DFT (PBEsol) run on EuMg2Sb2 (No. 164), arsenic substitutional on antimony, 25% As-doped finished: DOS within ~0.4 eV of EF = 1.386 states/eV per atom, degree of spin polarisation around EF = 96.96 %, net magnetic moment of the simulation cell (spin only) = 14 μB, maximum atom-resolved spin moment = 6.862 μB
DFT (PBEsol) run on HfZrMoIr (No. 216), (110) slab, thickness t = 9.2 Å finished: theoretical band gap Eg = 0.00 eV
MS-PBEl run on Nb4Cr4CN3 (No. 38), neutral carbon interstitial, 24-atom cell, μi = μi(pure element) (remark: doubtful: it includes the strain energy of another functional's geometry) finished: defect formation energy = 1.27 eV
DFT (PBEsol) run on Sc3PdNi2 (No. 123), (110) slab, thickness t = 9.0 Å finished: work function φ = 3.57 eV
DFT (r2SCAN) run on Y8GeAs3Te4 (No. 166), selenium substitutional on tellurium (site 1 of 2), sublattice concentration 1/8 finished: substitution energy E_sub = -0.69 eV
DFT (r2SCAN) run on Ni2SeTe2 (P-1), (001) surface, 5.0 Å film finished: DOS within ~0.2 eV of EF = 0.875 states/eV per atom
DFT (r2SCAN) run on Mg8In3 (No. 12), (100) slab, thickness t = 9.6 Å (remark: doubtful) finished: DOS within ~0.2 eV of EF = 0.529 states/eV per atom
DFT (PBEsol) run on Ca2Ge3O8 (No. 12) finished: bulk modulus K = 141 GPa